First-principles data

| Compound | Space group | System | Functional | Result |
|---|---|---|---|---|
| IrSF | R-3m | - | r2SCAN+rVV10 | magnetization M 0.00 μ_B/atom |
| LaGaTe3 | P4/mmm | - | r2SCAN+rVV10 | magnetization M 0.00 μ_B/atom |
| FeMnF<sub>6</sub> | No. 15 | transition: Néel | r2SCAN+U fit to orders, Monte Carlo | T_N (fit to magnetic configurations) 171 K |
| CoLiN | No. 62 | - | DFT-r2SCAN | formation energy from the elements -0.26 eV/atom |
| GaZnPS | No. 60 | - | r2SCAN+rVV10 | atomic volume 21.1 Å³ per atom |
| PdNi<sub>2</sub>Fe<sub>2</sub>As<sub>4</sub> | No. 11 | - | r2SCAN+rVV10 | magnetization M 0.00 μ_B/atom |
| CdBaPF | No. 129 | - | DFT-HSE06 | calculated E<sub>gap</sub> 1.87 eV |
| RuCoBO<sub>5</sub> | No. 15 | - | r2SCAN+U | formation energy from the elements -1.61 eV/atom |
| Cu<sub>5</sub>Sc<sub>3</sub> | No. 15 | no spin | DFT-r2SCAN | mass per unit volume 6.06 g/cc; E<sub>coh</sub> 4.18 eV/atom; density of states at the Fermi energy 0.593 per eV per atom |
| CoLi<sub>2</sub>O<sub>2</sub> | No. 142 | - | r2SCAN+U | atomic volume 9.7 Å³ per atom |
| BaSrYTaO6 | R3 | - | a fit to the RPA's screening (on r2SCAN's bands) | range-separation parameter μ 1.41 Å⁻¹ |
| B<sub>2</sub>PS | No. 164 | - | DFT-HSE06 | calculated min. direct gap 3.17 eV |